crystal, space group, functional, result
monoclinic BaPt2As2, C2/m, r2SCAN, arsenic 4p occupation number per atom 3.8; normalized first moment of the occupied As 4p projected density of states about EF -3.66 eV
tetragonal Y2Cu3Zn4Al, P-4m2, r2SCAN, yttrium 4d occupation number per atom 2.4; normalized first moment of the occupied Y 4d projected density of states about EF -2.14 eV; copper 3d occupation number per atom 9.8; normalized first moment of the occupied Cu 3d projected density of states about EF -3.23 eV; zinc 3d occupation number per atom 9.9; normalized first moment of the occupied Zn 3d projected density of states about EF -7.44 eV